Formula & System & Functional & Remark & Interaction energy at a separation of 1 Å [eV] & Interaction energy at a separation of 1.1 Å [eV] & Interaction energy at a separation of 1.2 Å [eV] & Interaction energy at a separation of 1.3 Å [eV] & Interaction energy at a separation of 1.4 Å [eV] & Interaction energy at a separation of 1.5 Å [eV] \\
\hline
pair of neutral Sr and Ag atoms in vacuum & lowest electronic state found, relative to the separate atoms & scalar-relativistic CCSD(T) & not checked against measurements & 202.5 & 128.4 & 83.24 & 54.78 & 36.39 & 24.28 \\